{"formula": "GaN", "case": "indium–iron complex (In_Ga–Fe_Ga), charge +1, spin 2, about Cs symmetry, nucleus: Ga with 4 N at 1.93 to 1.99 Å, 3.24 Å from the atom with the most spin, mean of 2 alike", "xc": "DD-PBE0 on HSE06 geometries", "remark": "the isotropic part lacks core polarization", "⁶⁹Ga isotropic hyperfine coupling [MHz]": 12.3, "dipolar hyperfine coupling T(⁶⁹Ga) (A∥ = A_iso + 2T) [MHz]": 1.01}